ZnBaGeSi2 in I-4m2 by PET-MAD-S 1.6 (machine-learned potential) -> K0 62 GPa